Computed values

* ZrTiPtSe₆ (P3m1, No. 156): LDA electronic DOS in a window of about ±0.2 eV centered on the Fermi energy 0.238 states/eV per atom
* Ba₂PdO₄ (Cmmm, No. 65): PBEsol (remark: without LO-TO splitting) highest Γ-point phonon frequency 483 cm^-1
* ferroelectric lithium metatantalate (R3c, No. 161), -1.6% biaxial strain in the (10-10) plane: r²SCAN+D3(BJ) direction-averaged optical dielectric constant 4.659, orientationally averaged refractive index in the long-wavelength limit 2.158 [measured: unstrained LiTaO3 (R3c): electronic permittivity 4.497 (single crystal, in the basal plane, 300 K, polarized infrared reflectivity), refractive index 2.1834 (single crystal, at 600 nm)]
* CoAu5 (Cmmm): PBEsol (remark: not the ground state) net magnetization 0.28 μB/atom
* CuNbO₃ (C2/m, No. 12), +1.5% biaxial strain in the (100) plane: PBEsol (remark: doubtful) low-frequency dielectric constant 18.2
* HfNi₂P₂ (P-3m1, No. 164): PET-OMAD-S (machine-learned potential) bulk modulus K 173 GPa
* ZrIrCoAl (F-43m, No. 216): HSE06 wavenumber of the lowest-lying optical phonon at the Brillouin zone centre (negative if imaginary) 162.9 cm^-1
* HfZr₃O (Pm-3m, No. 221): r²SCAN ν (Hill average) 0.266, longitudinal wave speed c_L in a polycrystal 5.343 km/s, v_t (polycrystal) 3.017 km/s, Debye temperature (elastic) 376.9 K
* hexagonal InFeO3 (P63/mmc), at 9 GPa: LDA (remark: not the ground state) computed energy band gap 0.00 eV
* delta′-dititanium nitride (I4₁/amd, No. 141), -3% biaxial strain in the (100) plane: PBEsol electronic DOS in a window of about ±0.2 eV centered on the Fermi energy 0.453 states/eV per atom, elastic strain energy 29.06 meV per atom, ⟨σ_∥⟩ (tension positive) -12.93 GPa
* NbMo (C2/m, No. 12): HSE06 electronic DOS in a window of about ±0.2 eV centered on the Fermi energy 0.533 states/eV per atom
* Mg₂CdSe₃ (Cmc2₁, No. 36): WC V/N 27.3 Å^3/atom
* Be₂Zn₂SeS₃ (C2, No. 5): BEEF-vdW V/N 18.0 Å^3/atom
* RbSrSbCl₆ (P312, No. 149): PBEsol bulk modulus K 12 GPa
* Pt₂Se₃Te (P3m1, No. 156), +1% uniaxial strain along [1-100]: optB88-vdW computed energy band gap 0.00 eV
* Y₃Si₂ (P4/mbm, No. 127): HSE06 V/N 23.8 Å^3/atom
* Au3Al2 (I4/mmm): r²SCAN bulk resistivity × MFP, c direction 24.64 10⁻¹⁶ Ω m²
* Cs2KRuH6 (Fm-3m): PBEsol E_form -0.16 eV/atom
* Zr₃S₂Se₄ (P-3m1, No. 164), -2% biaxial strain in the (0001) plane: HSE06+D3(BJ) computed E_g^dir 1.243 eV, elastic strain energy 9.426 meV per atom, ⟨σ_∥⟩ (tension positive) -3.404 GPa
* KNaZn₂Bi₂ (P4mm, No. 99): r²SCAN+SOC E_form -0.29 eV/atom
* Zr₂NbMoC₃ (R3m, No. 160), on the lattice of Ta2NbMoC3: PBEsol electronic DOS in a window of about ±0.2 eV centered on the Fermi energy 0.427 states/eV per atom
* Fr₂ZnF₅ (P4/mmm, No. 123), -2% uniaxial strain along [110]: PBEsol elastic strain energy 0.487 meV per atom, tension-positive uniaxial stress -0.359 GPa
* RhSi₂ (Fm-3m, No. 225): HSE06 electronic DOS in a window of about ±0.2 eV centered on the Fermi energy 0.293 states/eV per atom, avg. Fermi velocity v_F 9.828 10⁵ m/s, Hill-averaged shear modulus G_H 16.11 GPa, VRH Young's modulus 46.91 GPa, single-crystal elastic constant C11 187.8 GPa, single-crystal elastic constant C12 172.1 GPa
* NbIrCo (P63/mmc), +1.2% uniaxial strain along [11-20]: HSE06 wavenumber of the lowest-lying optical phonon at the Brillouin zone centre (negative if imaginary) 114.4 cm^-1
* Mg2GeO4 (Imma): r²SCAN distance from O to its farthest first-shell neighbor 2.042 Å
* Ru₂NiCu (R-3m, No. 166): PBEsol wavenumber of the lowest-lying optical phonon at the Brillouin zone centre (negative if imaginary) 90.31 cm^-1
* In₃AlPAs₃ (Cm, No. 8): PET-OMat-S (machine-learned potential) wavenumber of the lowest-lying optical phonon at the Brillouin zone centre (negative if imaginary) 46.75 cm^-1
* VNiIrPt (Pmmm, No. 47): PBEsol density 15.84 g/cm3, average distance from each atom to its closest neighbor 2.602 Å, unit-cell parameter a 3.609 Å, length of lattice vector b 3.749 Å, unit-cell edge length c 3.850 Å, avg. NN distance at the Ni site (12 neighbors) 2.642 Å
* Sc₂PSe (P4/mmm, No. 123): PBEsol V/N 18.8 Å^3/atom
* TiRuCoGa (F-43m, No. 216), at 2 GPa: PBEsol (remark: without LO-TO splitting) highest Γ-point phonon frequency 263 cm^-1
* CuPbAsO₄ (P-1, No. 2): r²SCAN (remark: without LO-TO splitting) highest Γ-point phonon frequency 821 cm^-1
* FeB2 (Pnma), at 5 GPa: PBEsol wavenumber of the lowest-lying optical phonon at the Brillouin zone centre (negative if imaginary) 258.7 cm^-1, average lattice thermal conductivity at room temperature 58.70 W m⁻¹ K⁻¹, κ_l,avg (300 K, no isotope scattering) 61.35 W m⁻¹ K⁻¹